First-principles data

crystal & space group & method & T$_c$ assuming an effective Coulomb repulsion μ* of 0.10 [K] & T$_c$ assuming an effective Coulomb repulsion μ* of 0.16 [K] \\
\hline
tetragonal Cu2 In1 Y2 & P4/mbm & r²SCAN & 2.3 & 0.84 \\
Ca2Au6Ge3 & P-62m & PBEsol + SOC & 2.2 & 1.1 \\
CaPdIn4 & Cmcm & r²SCAN & 0.25 & 0.00 \\
tetragonal S1 V3 & I$\bar{4}$2m & r²SCAN & 6.6 & 3.0 \\
hexagonal Sc3 Si5 & P$\bar{6}$2m & r²SCAN & 3.4 & 1.1 \\
TiGeSb & P4/nmm & r²SCAN & 0.32 & 0.00 \\
orthorhombic Ba2 Na1 O1 & Cmme & r²SCAN & 0.00 & 0.00 \\
hP12-WB$_2$ & - & r²SCAN & 0.65 & 0.00 \\
tetragonal Al3 B2 Ru4 & P4/mmm & r²SCAN & 0.13 & 0.00 \\
orthorhombic Pd3 S1 & Cmcm & r²SCAN & 0.00 & 0.00 \\
tetragonal Ir3 Mo1 Ti4 & I4/mmm & r²SCAN & 1.3 & 0.33 \\
W3Mo & Fm-3m & r²SCAN & 0.00 & 0.00 \\
B1 NbC & - & r²SCAN & 20 & 13 \\
D022 HfGa$_3$ & I4/mmm & r²SCAN & 0.00 & 0.00 \\
MoSi2-type Ti$_2$Pd & - & r²SCAN & 0.00 & 0.00 \\
rhombohedral N2 Sc1 Zr1 & R$\bar{3}$m & r²SCAN & 6.8 & 2.4 \\
hexagonal In3 Pd1 Pt2 Y3 & P$\bar{6}$2m & PBEsol + SOC & 0.71 & 0.12 \\
CsCl-type YZn & - & r²SCAN & 2.2 & 0.76 \\
WCoP2 & P63/mmc & PBEsol + SOC & 1.6 & 0.36 \\
Sc3SiS2 & Immm & r²SCAN & 0.00 & 0.00 \\
tetragonal In1 Pt2 Y2 & P4/mbm & r²SCAN & 1.8 & 0.66 \\
Pt4Si & P4/nmm & r²SCAN & 0.00 & 0.00 \\
Pt2Te & P63/mmc & r²SCAN & 1.1 & 0.29 \\
orthorhombic Pt2 Ta1 & Cmcm & PBEsol + SOC & 0.28 & 0.00 \\